compound; symmetry; method; V/N [Å^3/atom]
Sr5Ca; P-62m; r2SCAN; 54.5
SrPb2Te3; C2/m; PBEsol; 34.5
Sc5MnCu4; P4/mmm; r²SCAN+rVV10; 17.2
Na3AgAl2B2S8; C2; PBEsol; 18.8